At the rVV10 level, MnS₂O₆F₂ [#147] (remark: doubtful) shows a hole effective mass (harmonic mean over directions) of 6.568 m₀.

According to optPBE-vdW, ZnInScSe₃ [#63] has a hole effective mass (harmonic mean over directions) of 0.847 m₀.

At the HISS level, a 2D form of CoSb₂O₃Br₂ [#2] (2-layer slab) (remark: not the ground state) shows a hole effective mass (harmonic mean over directions) of 1.008 m₀ and a largest local spin magnetic moment μ_spin of 2.643 Bohr magnetons.

At the TASK level, ordered Cs₀.₅K₀.₅S₀.₅Se₀.₅ [#156] (remark: doubtful) shows a hole effective mass (harmonic mean over directions) of 3.192 m₀.

According to r²SCAN+D3(BJ), Pt₃SnS₄Se₄ [#8] has a hole effective mass (harmonic mean over directions) of 0.890 m₀.

At the DFT-LDA level, a 2D form of ordered Hf₀.₅Zr₀.₅S₁.₅Se₀.₅ [#12] (1L) shows a hole effective mass (harmonic mean over directions) of 0.192 m₀.

According to r²SCAN, ordered Sr₀.₅Ca₀.₅UO₄ [#10] (remark: doubtful) has a hole effective mass (harmonic mean over directions) of 2.205 m₀.

According to r²SCAN, HfSi₆C₇ [#44] has a hole effective mass (harmonic mean over directions) of 0.674 m₀.

According to r²SCAN, ordered SnGeSe₁.₇₅S₁.₂₅ [#1] has a hole effective mass (harmonic mean over directions) of 0.607 m₀.

At the MS1 level, ordered In₀.₂Al₀.₈P₀.₈As₀.₂ [#44] (remark: doubtful) shows a hole effective mass (harmonic mean over directions) of 0.480 m₀.

According to SCAN+rVV10, HgAlBSnO6 [R3] (remark: doubtful) has a hole effective mass (harmonic mean over directions) of 1.940 m₀.

According to DFT-LDA, Y4TeSSe4 [Cm] has a hole effective mass (harmonic mean over directions) of 0.469 m₀ and an energy relative to the composition-weighted average of Y₂SSe₂ and Y₂TeSe₂ in their C2/m forms of -2.780 meV per atom.

According to HISS, Ta2RuNiSi2 [R3m] (remark: doubtful) has a hole effective mass (harmonic mean over directions) of 0.778 m₀.

At the r²SCAN level, Rh₄Sc₃YTe₄ [#215] shows a hole effective mass (harmonic mean over directions) of 0.194 m₀ and an energy relative to the composition-weighted average of ScRhTe and YRhTe in their F4̄3m forms of 8.423 meV per atom.

At the HSE level, FeYF₆ [#12] (remark: doubtful) shows a hole effective mass (harmonic mean over directions) of 3.404 m₀.

According to optB88-vdW, Ge₂Bi₃SbTe₈ [#6] has a hole effective mass (harmonic mean over directions) of 0.138 m₀.

At the r²SCAN level, PtSrBaO₃ [#12] shows a hole effective mass (harmonic mean over directions) of 1.674 m₀.

According to mBEEF, ordered KSbS₀.₅TeSe₀.₅ [#1] has a hole effective mass (harmonic mean over directions) of 1.740 m₀.

At the r²SCAN+D3(BJ)-ATM level, Al₂ScYO₆ [#31] shows a hole effective mass (harmonic mean over directions) of 1.102 m₀ and an energy relative to the composition-weighted average of ScAlO₃ and YAlO₃ in their Pnma forms of 15.56 meV per atom.

At the GGA-PBEsol level, chalcostibite CuSbS₂ shows a hole effective mass (harmonic mean over directions) of 2.349 m₀.

According to DFT-LDA, VLi₃O₄ [#13] has a hole effective mass (harmonic mean over directions) of 1.370 m₀.

According to GGA-PBEsol, Be₄SbAsN₆ [#8] has a hole effective mass (harmonic mean over directions) of 0.650 m₀, a polycrystalline shear modulus in the Voigt-Reuss-Hill approximation of 131.8 GPa, a Young's modulus (Voigt–Reuss–Hill average) of 319.1 GPa, a largest normal-mode wavenumber at the simulation cell's Brillouin-zone center of 790.6 cm^-1, an energy relative to the composition-weighted average of Be₂SbN₃ and Be₂AsN₃ in their Cmc21 forms of 7.927 meV per atom and an isotropic Poisson ratio (VRH) of 0.210.

According to mTASK, InHg₂RbTe₄ [#23] (remark: doubtful) has a hole effective mass (harmonic mean over directions) of 1.350 m₀.

At the GGA-PBEsol level, VLiSe₂ [#160] shows a hole effective mass (harmonic mean over directions) of 1.274 m₀, a polycrystalline shear modulus in the Voigt-Reuss-Hill approximation of 48.58 GPa, a Young's modulus (Voigt–Reuss–Hill average) of 118.3 GPa, a C11 of 158.1 GPa and a C12 of 39.46 GPa.

According to HISS+SOC, RaSnF6 [R-3] (remark: doubtful) has a hole effective mass (harmonic mean over directions) of 4.375 m₀.

According to r²SCAN+D3(BJ), ordered Hf₀.₅Zr₀.₅Se₃ [#2] has a hole effective mass (harmonic mean over directions) of 0.566 m₀ and an energy relative to the composition-weighted average of HfSe₃ and ZrSe₃ in their P21/m forms of -0.076 meV per atom.

At the GGA-PBEsol level, ordered CaPbTe₁.₅S₀.₅ [#139] shows a hole effective mass (harmonic mean over directions) of 0.128 m₀, a polycrystalline shear modulus in the Voigt-Reuss-Hill approximation of 25.06 GPa, a Young's modulus (Voigt–Reuss–Hill average) of 63.64 GPa, a largest normal-mode wavenumber at the simulation cell's Brillouin-zone center of 200.0 cm^-1, an isotropic Poisson ratio (VRH) of 0.270 and an aggregate compressional wave velocity V_P of 3.594 km/s.

At the r²SCAN level, Bi₂S₂Se [#71] shows a hole effective mass (harmonic mean over directions) of 0.255 m₀, a polycrystalline shear modulus in the Voigt-Reuss-Hill approximation of 11.67 GPa, a Young's modulus (Voigt–Reuss–Hill average) of 32.06 GPa, an isotropic Poisson ratio (VRH) of 0.373, an aggregate compressional wave velocity V_P of 3.057 km/s and an isotropic aggregate V_S of 1.374 km/s.

According to r²SCAN+rVV10, a 2D form of PtSnO₄ [#12] (1L) (remark: doubtful) has a hole effective mass (harmonic mean over directions) of 1.607 m₀.

At the r²SCAN level, ZnCd₂BeTe₄ [#8] shows a hole effective mass (harmonic mean over directions) of 0.308 m₀.

According to MGGAC, Ca2PdH4 [I4/mmm] has a hole effective mass (harmonic mean over directions) of 0.750 m₀.

At the GLLB-SC level, Cd₆Se₄TeS [#21] shows a hole effective mass (harmonic mean over directions) of 0.284 m₀.